Q: What does HSE06 on r²SCAN geometries give for an O atom (bonded to 1 In, 1 Ga and 1 Zn; 2.71 Å from the defect) at interstitial H (charge -1; as H on metal; nearest metals In at 1.8 Å, In at 2.0 Å, Ga at 3.0 Å, Ga at 3.0 Å and In at 3.1 Å) in InGaZnO₄ with an amorphous structure (remark: such values missed their lab check; a learned potential made the glass; usually not the lowest form at this charge; includes a lasting rearrangement of the glass; the sign means little, as η is near 1)?
A: The electric quadrupole coupling constant C_Q of the O-17 nucleus is 4.74 MHz.

Q: What does PBE0-D3(BJ)//ωB97X-D3(BJ) give for gaseous AlMe2(nBu) (name: butyldimethylaluminium)?
A: The vertical ionization potential is 8.78 eV and the adiabatic ionization energy is 7.95 eV.